First-principles data

| compound | system | theory | remark | harmonic frequency [cm-1] |
|---|---|---|---|---|
| α-cristobalite SiO2(101) with 4.9 single silanols per nm² | band of the scissor of NH2 bonded to Mo (one mode per cell) at the reacting site after the step O-MoOCl3* + NH3 → O-MoOCl2(NH2)* + HCl (earlier: MoOCl4 binds at O-H and loses Cl as HCl), 1.6 nm² cell | DFT-PBEsol | such values missed their lab check in r2SCAN+rVV10; the product may have lower forms | 1462 |